{"compound": "MgPb3S3Se", "space_group": "Amm2, orthorhombic", "method": "HSE", "calculated band-gap energy [eV]": 0.81}